DFT results

According to BEEF-vdW on rescaled rev-vdW-DF2 geometries, atomic N on the Ta(110) surface (1.6 N atoms/nm², most stable site) (remark: the same calculation in rev-vdW-DF2 missed its lab check on pure metals) has an energy change on dissociating gaseous NH3 into one N adatom and 3/2 H2(g) (negative if energy is released) of -1.94 eV.
According to RPBE//r2SCAN+rVV10, the reaction GaCH3(g) → GaCH3* (adsorption of a growth species) on clean GaAs(001)-β2(2×4) (2.55 nm² cell) (remark: not checked against measurements; includes a rearrangement of the surface) has an adsorption energy E(surface + adsorbate) − E(surface) − E(free adsorbate) of -1.49 eV.
According to HSE06-D3(BJ) on r2SCAN+rVV10 geometries, an individual NH3 molecule on an unsupported, one-atom-thick h-BN membrane perforated by removing one six-atom ring, with each of the 6 rim atoms bonded to one hydrogen atom (remark: r2SCAN+rVV10 missed its lab check on the few such cases measured; the molecule can also react with the sheet) has a ΔE_ads in the physisorption well (negative when bound) of -0.208 eV.
At the vdW-DF2 level, AlCl3 adsorbed on a bare RuAl(110) slab (1.00 intact molecules per nm²) (remark: the same calculation in r2SCAN+rVV10 missed its lab check; at best metastable, as a reacted form is lower in r2SCAN+rVV10) shows an adsorption energy relative to ½ Al2Cl6 of -0.98 eV.
According to ωB97M-V//r2SCAN+rVV10, AlMe3 adsorbed on chlorinated α-Al2O3(0001), with 5.1 terminal Cl and 5.1 bridging OH per nm² (0.73 intact molecules per nm²) (remark: not checked against measurements; at best metastable, as a reacted form is lower in r2SCAN+rVV10) has an E(adsorbate/surface) − E(surface) − ½E(Al2Me6) of -0.08 eV.
At the r2SCAN+rVV10 level, AlMe2Cl adsorbed on fluorinated bixbyite Y2O3(111), with 9.3 F per nm² (0.52 intact molecules per nm²) (remark: not checked against measurements; one of several forms of this termination) shows an adsorption energy referenced to ½ [Me2AlCl]2 of -1.94 eV.
According to HSE06-D3//r2SCAN+rVV10, AlCl3 on the fluorinated (001) surface of monoclinic HfO2 carrying 7.6 bridging F atoms per nm² (0.95 intact molecules per nm²) (remark: not checked against measurements; one of several forms of this termination; the surface is metastable, as it has a lower form) has an adsorption energy relative to ½ Al2Cl6 of -1.80 eV.
At the r2SCAN+rVV10 level, BH3 on unpassivated, bare Co(0001) (1.19 intact molecules per nm²) (remark: this method missed its lab check) shows an adsorption energy relative to ½ B2H6 of -1.34 eV.
According to ωB97M-V//r2SCAN+rVV10, AlMe2Cl adsorbed on α-quartz SiO2(10-10) with 7.6 vicinal silanols per nm² (0.76 intact molecules per nm²) (remark: the same calculation in r2SCAN+rVV10 missed its lab check) has an adsorption energy referenced to ½ [Me2AlCl]2 of -0.69 eV.
According to r2SCAN+rVV10, AlCl3 adsorbed on Ir(111)-(2×2)-O with 0.25 ML O in fcc hollows (0.98 intact molecules per nm²) (remark: not checked against measurements) has an adsorption energy relative to ½ Al2Cl6 of -1.61 eV.
According to rev-vdW-DF2//r2SCAN+rVV10, AlMe3 adsorbed on Ge(100)-(2×1), with one OH and one H on each dimer, and every OH on the same side of the row (0.78 intact molecules per nm²) (remark: not checked against measurements; at best metastable, as a reacted form is lower in r2SCAN+rVV10) has an E(adsorbate/surface) − E(surface) − ½E(Al2Me6) of -0.92 eV.
According to RPBE-D3(0) on r2SCAN+rVV10 geometries, one O2 molecule on free-standing monolayer 1H-MoS2 with one S vacancy in the upper face (remark: r2SCAN+rVV10 missed its lab check on the few such cases measured; the molecule can also react with the sheet) has an adsorption energy (in its physisorption well on the upper side, negative if bound) of -0.137 eV.
According to HSE06-D3//r2SCAN+rVV10, AlMe3 adsorbed on AlN(0001), with three F for every four top Al atoms (1.00 intact molecules per nm²) (remark: not checked against measurements; the slab has an unscreened polarization field; a bond of the surface opens) has an E(adsorbate/surface) − E(surface) − ½E(Al2Me6) of -3.08 eV.
According to rev-vdW-DF2//r2SCAN+rVV10, AlMe2Cl adsorbed on amorphous Si3N4 with 4.3 F and 4.3 NH per nm² (coverage 0.86 per nm², intact) (remark: not checked against measurements; one small patch, and a learned potential made the glass; the surface is metastable, as it has a lower form) has an adsorption energy referenced to ½ [Me2AlCl]2 of -0.51 eV.
According to r2SCAN+rVV10 on rescaled rev-vdW-DF2 geometries, an adsorbed S atom on Al3Sc(111) with mixed Al–Sc termination (1.1 S/nm², most stable site) (remark: the same calculation in rev-vdW-DF2 missed its lab check on pure metals) has a binding energy of S on the surface with respect to gaseous H2S − H2 (negative when exothermic) of -2.28 eV.
According to r2SCAN+rVV10, AlMe3 adsorbed on hydroxylated β-Ga2O3(010), with 5.8 terminal OH and 5.8 bridging OH per nm² (0.73 intact molecules per nm²) (remark: not checked against measurements; at best metastable, as a reacted form is lower in r2SCAN+rVV10) has an E(adsorbate/surface) − E(surface) − ½E(Al2Me6) of -1.01 eV.